{"compound": "Sr2TiRuO6", "space_group": "Fm-3m, no. 225", "method": "SCAN", "remark": "doubtful: it includes the strain energy of another functional's geometry", "ΔE_mix vs. Pm-3m SrTiO3 and Pm-3m SrRuO3 [meV atom⁻¹]": -25.66}